Relaxed structures from a DFT study of NH2 adsorbed on AlN(0001), with three F for every four top Al atoms

They can include metastable forms and reference structures, such as a clean host or a free molecule. Learned potentials proposed many of the starting structures, and made any amorphous part.

A slab (Al48F9H11N49, net moment 1 μB), relaxed in r2SCAN+rVV10 with the first 57 atoms held:
117
Lattice="10.7517 0 0 -5.3759 9.3113 0 0 0 28" pbc="T T F"
H 1.787 0.009 5
H -0.885 1.552 5
H 1.787 3.095 5
H 7.163 3.113 5
H 4.49 4.655 5
H 1.787 6.216 5
H 7.163 6.198 5
H -0.885 7.759 5
H 1.787 9.302 5
N 7.169 0.002 6.022
N 4.48 1.552 6.022
N 9.854 1.552 6.023
N 1.793 3.105 6.023
N 7.169 3.102 6.022
N -0.896 4.656 6.022
N 4.478 4.656 6.023
N -3.583 6.209 6.022
N 1.793 6.206 6.023
N -0.898 7.759 6.023
N 4.48 7.759 6.022
N -3.583 9.309 6.023
Al 3.621 0.064 6.586
Al 0.896 1.552 6.617
Al 6.199 1.552 6.586
Al 3.621 3.04 6.586
Al -1.755 3.167 6.586
Al 0.823 4.655 6.586
Al 6.272 4.656 6.617
Al -1.755 6.144 6.586
Al 3.621 6.271 6.586
Al 0.896 7.759 6.617
Al 6.199 7.759 6.586
Al 3.621 9.248 6.586
N 3.584 0 8.481
N 8.96 0 8.481
N 0.896 1.552 8.481
N 6.272 1.552 8.481
N -1.792 3.104 8.481
N 3.584 3.104 8.481
N 0.896 4.656 8.481
N 6.272 4.656 8.481
N -1.792 6.207 8.481
N 3.584 6.207 8.481
N -4.48 7.759 8.481
N 0.896 7.759 8.481
Al 1.792 0 9.069
Al 7.168 0 9.069
Al -0.896 1.552 9.069
Al 4.48 1.552 9.069
Al 1.792 3.104 9.069
Al 7.168 3.104 9.069
Al -0.896 4.656 9.069
Al 4.48 4.656 9.069
Al -3.584 6.207 9.069
Al 1.792 6.207 9.069
Al -0.896 7.759 9.069
Al 4.48 7.759 9.069
N 1.78 0.002 10.949
N 4.493 1.547 10.941
N 1.804 3.072 10.92
N -0.913 4.646 10.946
N 4.467 4.665 10.945
N -3.572 6.233 10.922
N -0.879 7.763 10.939
N 9.844 1.569 10.985
N 7.173 3.103 10.959
N 1.798 6.213 10.958
N 4.466 7.742 10.987
N 1.795 9.309 10.964
Al 3.586 -0.001 11.547
Al 3.593 3.091 11.543
Al 0.901 4.628 11.472
Al 6.277 4.684 11.482
Al -1.782 6.22 11.544
Al 8.96 0 11.605
Al 6.271 1.548 11.586
Al 0.891 1.551 11.581
Al 8.945 3.122 11.637
Al 3.571 6.189 11.638
Al 0.898 7.762 11.591
Al 6.267 7.761 11.577
N 0.911 4.566 13.287
N 6.286 4.746 13.296
N 3.608 3.083 13.409
N -1.765 6.229 13.41
N -1.799 9.307 13.403
N 8.97 0.001 13.487
N 0.894 1.553 13.467
N 6.268 1.56 13.483
N -4.479 7.759 13.468
N 0.898 7.75 13.486
N 8.91 3.183 13.637
N 3.535 6.127 13.636
Al 1.804 0.003 14.017
Al 1.825 3.101 14.005
Al 7.007 3.195 14.043
Al 4.58 4.544 14.024
Al -0.793 4.766 14.021
Al 1.634 6.112 14.041
Al -3.548 6.211 14.009
Al 7.177 0.002 14.101
Al 4.454 1.53 14.093
Al -0.9 1.562 14.134
Al -0.914 7.779 14.092
Al 4.478 7.75 14.136
F 5.611 3.566 15.292
F 0.239 5.734 15.29
F 1.874 3.45 15.641
F 7.273 5.861 15.644
F 4.08 1.419 15.717
F -1.238 7.889 15.727
F 7.146 0.017 15.758
F -0.74 1.568 15.796
F 4.624 7.746 15.795
N 1.775 0.027 15.942
H 1 0.385 16.505
H -2.799 9.007 16.485

A slab (Al48F9H11N49, net moment 1 μB), relaxed in r2SCAN+rVV10 with the first 57 atoms held:
117
Lattice="10.7517 0 0 -5.3759 9.3113 0 0 0 28" pbc="T T F"
H 1.787 0.009 5
H -0.885 1.552 5
H 1.787 3.095 5
H 7.163 3.113 5
H 4.49 4.655 5
H 1.787 6.216 5
H 7.163 6.198 5
H -0.885 7.759 5
H 1.787 9.302 5
N 7.169 0.002 6.022
N 4.48 1.552 6.022
N 9.854 1.552 6.023
N 1.793 3.105 6.023
N 7.169 3.102 6.022
N -0.896 4.656 6.022
N 4.478 4.656 6.023
N -3.583 6.209 6.022
N 1.793 6.206 6.023
N -0.898 7.759 6.023
N 4.48 7.759 6.022
N -3.583 9.309 6.023
Al 3.621 0.064 6.586
Al 0.896 1.552 6.617
Al 6.199 1.552 6.586
Al 3.621 3.04 6.586
Al -1.755 3.167 6.586
Al 0.823 4.655 6.586
Al 6.272 4.656 6.617
Al -1.755 6.144 6.586
Al 3.621 6.271 6.586
Al 0.896 7.759 6.617
Al 6.199 7.759 6.586
Al 3.621 9.248 6.586
N 3.584 0 8.481
N 8.96 0 8.481
N 0.896 1.552 8.481
N 6.272 1.552 8.481
N -1.792 3.104 8.481
N 3.584 3.104 8.481
N 0.896 4.656 8.481
N 6.272 4.656 8.481
N -1.792 6.207 8.481
N 3.584 6.207 8.481
N -4.48 7.759 8.481
N 0.896 7.759 8.481
Al 1.792 0 9.069
Al 7.168 0 9.069
Al -0.896 1.552 9.069
Al 4.48 1.552 9.069
Al 1.792 3.104 9.069
Al 7.168 3.104 9.069
Al -0.896 4.656 9.069
Al 4.48 4.656 9.069
Al -3.584 6.207 9.069
Al 1.792 6.207 9.069
Al -0.896 7.759 9.069
Al 4.48 7.759 9.069
N 4.491 1.532 10.905
N 1.78 3.105 10.933
N 4.474 4.673 10.923
N -3.584 6.233 10.949
N -0.869 7.735 10.926
N 1.783 0.019 10.957
N 9.847 1.564 10.981
N 7.145 3.112 10.96
N -0.906 4.635 10.966
N 1.802 6.198 10.969
N 4.489 7.756 10.994
N 1.806 9.305 10.957
Al 3.596 3.096 11.46
Al 6.248 4.69 11.545
Al -1.788 6.203 11.549
Al -1.772 9.288 11.484
Al 8.968 0 11.613
Al 6.26 1.535 11.551
Al 0.89 1.578 11.589
Al 8.919 3.104 11.608
Al 0.893 4.65 11.578
Al 3.59 6.196 11.634
Al -4.467 7.781 11.615
Al 0.916 7.752 11.586
N 3.624 3.045 13.269
N -1.733 9.248 13.32
N 6.21 1.521 13.434
N 6.21 4.746 13.392
N -1.778 6.196 13.415
N 8.981 0.015 13.509
N 0.909 1.623 13.496
N 8.826 3.116 13.549
N 0.876 4.623 13.475
N 0.926 7.754 13.461
N 3.598 6.169 13.553
N -4.408 7.842 13.551
Al 1.924 0.126 13.984
Al 4.388 1.52 13.963
Al 6.936 3.144 14.001
Al 1.935 3.163 14.043
Al -0.928 4.655 14.025
Al -0.873 7.737 14.012
Al 7.166 0.008 14.087
Al -0.908 1.587 14.123
Al 4.424 4.514 14.126
Al -3.561 6.212 14.06
Al 1.779 6.191 14.143
Al 4.507 7.761 14.136
F 2.932 1.312 15.234
F 5.493 3.291 15.272
F 2.867 4.1 15.329
F 7.089 0.271 15.731
F 7.314 5.824 15.695
F -1.16 7.815 15.665
F -0.696 1.891 15.765
F 1.375 6.256 15.77
F 4.584 7.727 15.796
N -0.89 4.855 15.949
H -0.95 5.78 16.384
H -0.795 4.103 16.632

A slab (Al48F9H11N49, net moment 1 μB), relaxed in r2SCAN+rVV10 with the first 57 atoms held:
117
Lattice="10.7517 0 0 -5.3759 9.3113 0 0 0 28" pbc="T T F"
H 1.787 0.009 5
H -0.885 1.552 5
H 1.787 3.095 5
H 7.163 3.113 5
H 4.49 4.655 5
H 1.787 6.216 5
H 7.163 6.198 5
H -0.885 7.759 5
H 1.787 9.302 5
N 7.169 0.002 6.022
N 4.48 1.552 6.022
N 9.854 1.552 6.023
N 1.793 3.105 6.023
N 7.169 3.102 6.022
N -0.896 4.656 6.022
N 4.478 4.656 6.023
N -3.583 6.209 6.022
N 1.793 6.206 6.023
N -0.898 7.759 6.023
N 4.48 7.759 6.022
N -3.583 9.309 6.023
Al 3.621 0.064 6.586
Al 0.896 1.552 6.617
Al 6.199 1.552 6.586
Al 3.621 3.04 6.586
Al -1.755 3.167 6.586
Al 0.823 4.655 6.586
Al 6.272 4.656 6.617
Al -1.755 6.144 6.586
Al 3.621 6.271 6.586
Al 0.896 7.759 6.617
Al 6.199 7.759 6.586
Al 3.621 9.248 6.586
N 3.584 0 8.481
N 8.96 0 8.481
N 0.896 1.552 8.481
N 6.272 1.552 8.481
N -1.792 3.104 8.481
N 3.584 3.104 8.481
N 0.896 4.656 8.481
N 6.272 4.656 8.481
N -1.792 6.207 8.481
N 3.584 6.207 8.481
N -4.48 7.759 8.481
N 0.896 7.759 8.481
Al 1.792 0 9.069
Al 7.168 0 9.069
Al -0.896 1.552 9.069
Al 4.48 1.552 9.069
Al 1.792 3.104 9.069
Al 7.168 3.104 9.069
Al -0.896 4.656 9.069
Al 4.48 4.656 9.069
Al -3.584 6.207 9.069
Al 1.792 6.207 9.069
Al -0.896 7.759 9.069
Al 4.48 7.759 9.069
N 4.485 1.528 10.906
N 1.785 3.101 10.937
N 4.477 4.665 10.917
N 1.81 6.214 10.947
N -0.88 7.726 10.93
N 1.773 0.034 10.971
N 7.172 0.002 10.951
N -0.9 1.56 10.995
N 7.144 3.109 10.963
N -0.909 4.626 10.961
N -3.575 6.234 10.958
N 4.498 7.751 10.983
Al 3.585 3.094 11.431
Al 0.902 4.661 11.547
Al 6.255 4.688 11.544
Al -1.781 9.283 11.489
Al 6.252 1.54 11.563
Al 0.891 1.598 11.636
Al 8.917 3.098 11.623
Al -1.779 6.184 11.583
Al 3.598 6.192 11.609
Al -4.462 7.783 11.623
Al 0.907 7.756 11.568
Al 3.585 9.296 11.592
N 3.839 3.013 13.249
N -1.757 9.225 13.319
N 0.89 4.696 13.376
N 6.223 4.747 13.386
N 0.906 7.764 13.436
N 6.192 1.527 13.456
N 3.615 6.148 13.515
N -1.762 6.15 13.477
N 3.57 9.263 13.474
N 0.882 1.651 13.577
N 8.817 3.077 13.57
N -4.406 7.843 13.563
Al 1.915 0.132 14.014
Al 6.932 3.15 14.035
Al 1.794 6.217 14.048
Al -0.878 7.717 14.032
Al 4.383 1.433 14.053
Al 9.771 1.5 14.127
Al 4.461 4.54 14.146
Al -0.891 4.597 14.092
Al -3.555 6.206 14.092
Al 4.505 7.73 14.132
Al 1.77 9.297 14.087
Al 1.402 3.286 14.482
F 2.888 3.968 15.236
F 2.984 1.276 15.273
F 5.539 3.357 15.319
F 7.018 0.241 15.725
N -0.009 3.897 15.679
F 7.312 5.76 15.703
F 1.54 6.243 15.703
F -1.132 7.939 15.666
F 9.847 1.361 15.791
F 4.579 7.56 15.781
H 0.402 4.657 16.228
H -0.484 3.259 16.31
